Crystal; Symmetry; System; Theory; Remark; Energy to exchange two nearby atoms [eV]
monoclinic CuNb2O6; P21/c, No. 14; interchange of one Cu atom and one Nb atom, charge: 0; DFT-r2SCAN; -; 1.35
S-phase MgCuAl2; -; interchange of one Al atom and one Mg atom, charge: 0; DFT-r2SCAN; -; 0.93
La2CrO6; C2/c, No. 15; interchange of one Cr atom and one La atom, charge: 0; DFT-r2SCAN; ends as another defect, in which an exchanged atom lies far from the site that it was given; 5.45
ScRuP; P-62m; Ru and Sc on each other's sites, charge: 0; DFT-r2SCAN; -; 3.15